Computed values

r2SCAN+D3(BJ) gives TiMo3Se6Te2 [Imm2, orthorhombic] ((010) in-plane biaxial strain of +0.75%) a lattice parameter along the a axis of 3.417 angstrom, a b-axis length of 26.18 angstrom, a unit-cell parameter c of 5.962 angstrom, a ρ of 6.629 g/cm3, an avg. NN distance r_NN of 2.568 angstrom and a minimum first-shell distance around Ti of 2.543 angstrom.
PBEsol gives Ge6TeSe3S2 [P1] a lattice parameter along the a axis of 6.778 angstrom, a b-axis length of 6.805 angstrom, a unit-cell parameter c of 6.841 angstrom, a ρ of 5.466 g/cm3, an avg. NN distance r_NN of 2.574 angstrom and a minimum first-shell distance around Ge of 2.479 angstrom.